| Compound | Space group | Theory | Result |
|---|---|---|---|
| monoclinic Li5AlS4 | P21/m | HSE | theoretical E_gap 4.7 eV |
| tetragonal Ga5Al | I4/mcm | r²SCAN | real permittivity ε′ at 633 nm -48; ε_2 at 633 nm 26 |